{"formula": "Mg2Sb", "sg": "P-3m1", "xc": "HSE06 hybrid DFT", "calculated Eg^dir [eV]": 1.15}